Calculations on the reaction OH* + PhPO3H2 → C6H6O3P* + H2O (PhPO3H2 = phenylphosphonic acid) on amorphous Al2O3 film surface with an areal OH density of 7.2/nm² (1.11 nm² of surface per supercell) with rev-vdW-DF2//r2SCAN+rVV10 (remark: r2SCAN+rVV10 missed its lab check on barriers; includes a surface proton's move; one patch of a glass that a learned potential made; the slab has a lower form) yield an activation barrier (from the adsorbed state) of 0.45 eV.
With ωB97M-V//r2SCAN+rVV10, we obtain for the reaction O-H* + SiMe3Cl → O-SiMe3* + HCl (SiMe3Cl = chlorotrimethylsilane) on SiOCH model surface of methylated a-SiO2 (2.8 Si-CH3/nm², 1.4 OH/nm²) (1.45 nm² of surface per supercell) (remark: r2SCAN+rVV10 missed its lab check on barriers; one patch of a glass that a learned potential made; the slab may have a lower form) an activation barrier (from the adsorbed state) of 1.41 eV and a transition-state energy (relative to the separated reactants) of 0.77 eV.